DFT results

Ti4Ag3Au3 [Cmmm]
functional: N12
theoretical band-gap energy: 0.00 eV